Calculated properties

Compound, Space group, System, Theory, Remark, Average DOS within approximately ±0.4 eV of the Fermi level [states/eV per atom]
La2Ni2Au, "Cmmm, no. 65", "Ba(La) defect, Ba doping level: 12.5%", WC, -, 0.785
Ga4N2AsSb, "P-4m2, no. 115", -, r2SCAN+SOC, doubtful, 0.169
Pt2Sn3, "P63/mmc, no. 194", -, rev-vdW-DF2, -, 0.334
In3AsS2, "Immm, no. 71", "neutral V(As) defect, 30 atoms/cell", HSE06, -, 0.207
Hf2Ir, "I4/mcm, no. 140", "Ag(Ir) defect, Ag doping level: 25%", LAK, -, 0.967
CsTcF6, R-3m, -, rSCAN, "doubtful: the average over energy may be far from the value at the Fermi level itself, and can even change the other way", 1.045
Ti2Ru3IrAl2, "P4/mmm, no. 123", "Mo(Ru) defect (next to 4 Al and 4 Ti), sublattice concentration 1/12", N12, -, 0.492
Pd6Ge2Sb, "P31m, no. 157", "Pb(Sb) defect, sublattice concentration 1/6", PBEsol, -, 0.225